First-principles data

r2SCAN+rVV10 predicts that Li2TeS3 (P21/c) has a shear modulus of 22 GPa and a Young's modulus of 52 GPa. r²SCAN predicts that olivine-type ScLiSiO4 has a density of 3.20 g/cm³, an energy above competing phases of -14 meV/atom and a cohesive energy of 6.32 eV/atom. r2SCAN+rVV10 predicts that an InAuI4(101) slab (I-4, #82) has a surface energy of 0.16 J/m2. r2SCAN+DMFT at 600 K with a fixed double counting gives CoFe3Nb2 (P63/mmc, #194) (double counting: fixed, kelvin: 600) a magnetic ions' share of the states at the poorer edge of the gap by DMFT, taken as 0 if there is no gap or a wide band sets it of 0.00 %. r²SCAN predicts that ZnCu2SiSe3S (Cm, #8) has a volume of 20.2 Å³/atom. r²SCAN predicts that Al2YSi2 (P-3m1, #164) has a calculated band gap of 0.00 eV. When it is measured, the band gap is 0 eV (CaAl2Si2 type, a metal, no gap). r²SCAN gives a FeSbO4(100) slab (I41md, #109) an ionization energy of 7.06 eV. r2SCAN+DMFT at 600 K gives Ni2TiO4 (Fd-3m) a magnetic ions' share of the states at the poorer edge of the gap by DMFT, taken as 0 if there is no gap or a wide band sets it of 3 %.